Task: estimate the r²SCAN ΔSCF result for Re on Cd's site in zinc-blende CdTe (space group F-43m) (charge +1, atom: Cd with 4 Te at 2.82 to 2.93 Å, 4.6 Å from the defect) (remark: such values missed their lab check, which had only other elements).
Answer: core-level Cd 3d binding-energy shift (relative to the perfect crystal) 0.21 eV, initial-state part of the Cd 3d shift (relative to the perfect crystal) 0.28 eV and final-state (screening) part of the Cd 3d shift (relative to the perfect crystal) -0.07 eV